{"formula": "Ir", "sg": "Fm-3m", "case": "C-O pair (interstitial C and O off-centre on a vacant Ir site), 108-site supercell, 5.16 Å apart, sharing no host neighbours, C beside 6 Ir, O beside 3 Ir", "xc": "r²SCAN", "remark": "not checked against measurements; may include binding to the vacancy beside O; the interaction reaches far, so further shells and periodic images may matter", "binding energy of the complex (positive if association is favoured) [eV]": 0.117}
{"formula": "one Zn atom on free-standing single-layer 1H-MoS₂ with 3 vacant S columns around one ring", "xc": "HSE06+rVV10 on r2SCAN+rVV10 geometries", "remark": "the same calculation in r2SCAN+rVV10 missed its lab check", "binding energy at the global-minimum site with respect to the free atom, positive if bound [eV]": 2.19, "transition-state energy relative to the isolated atom, for passage through the sheet [eV]": -0.52, "energy of the lowest-energy site referenced to the adatom on the pristine sheet [eV]": -1.98, "transition-state energy for passing through the sheet, relative to an adatom on the pristine sheet [eV]": -0.31}
{"formula": "one Rh atom on unsupported 1H-MoS₂ monolayer at 6% biaxial tensile strain with a closest pair of S vacancies split between the two faces", "xc": "rev-vdW-DF2 on r2SCAN+rVV10 geometries", "remark": "the same calculation in r2SCAN+rVV10 missed its lab check", "binding energy at the global-minimum site with respect to the free atom, positive if bound [eV]": 6.46, "transition-state energy relative to the isolated atom, for passage through the sheet [eV]": -6.16, "energy of the lowest-energy site referenced to the adatom on the pristine sheet [eV]": -2.72, "transition-state energy for passing through the sheet, relative to an adatom on the pristine sheet [eV]": -2.41}
{"formula": "Ag", "sg": "Fm-3m", "case": "In-Pd pair (In on Ag's site and Pd on Ag's site), 108-site supercell, 4.12 Å apart, on lattice sites 4.11 Å apart, sharing 4 host neighbours", "xc": "PBEsol on rescaled r2SCAN geometries", "remark": "the same calculation in r2SCAN missed its lab check on indium's pairs in Cu and Ag; may not be converged with the k-mesh", "binding energy of the complex (positive if association is favoured) [eV]": -0.014}
{"formula": "Cu", "sg": "Fm-3m", "case": "Ag-H pair (Ag on Cu's site and interstitial H), 108-site supercell", "xc": "PBEsol on rescaled r2SCAN geometries", "remark": "not checked against measurements", "binding energy of the lowest-energy configuration found (positive = attractive) [eV]": 0.014}
{"formula": "isolated K atom on free-standing monolayer 1H-MoS₂ containing a tilt grain boundary of misorientation angle 21.8° made of 5- and 7-membered rings with S-S homoelemental bonds", "xc": "HSE06+rVV10 on r2SCAN+rVV10 geometries", "remark": "the same calculation in r2SCAN+rVV10 missed its lab check", "binding energy at the global-minimum site with respect to the free atom, positive if bound [eV]": 3.22, "transition-state energy relative to the isolated atom, for passage through the sheet [eV]": 3.61, "energy of the lowest-energy site referenced to the adatom on the pristine sheet [eV]": -1.30, "transition-state energy for passing through the sheet, relative to an adatom on the pristine sheet [eV]": 5.53}
{"formula": "lone chromium atom on a free-standing one-layer 1H-WS₂ membrane with a small pore of two neighbouring missing S columns", "xc": "rev-vdW-DF2 on r2SCAN+rVV10 geometries", "remark": "the same calculation in r2SCAN+rVV10 missed its lab check", "binding energy at the global-minimum site with respect to the free atom, positive if bound [eV]": 2.88, "energy of the lowest-energy site referenced to the adatom on the pristine sheet [eV]": -1.80}
{"formula": "one Mg atom on free-standing graphene with a 21.8° tilt boundary of pentagons and heptagons", "xc": "r2SCAN+rVV10", "remark": "this method missed its lab check", "binding energy at the global-minimum site with respect to the free atom, positive if bound [eV]": 0.16, "transition-state energy relative to the isolated atom, for passage through the sheet [eV]": 6.10, "most favourable site energy per Mg atom relative to bulk Mg [eV]": 1.65, "energy of the penetration transition state referenced to bulk Mg [eV]": 7.91, "energy of the lowest-energy site referenced to the adatom on the pristine sheet [eV]": -0.02, "transition-state energy for passing through the sheet, relative to an adatom on the pristine sheet [eV]": 6.24}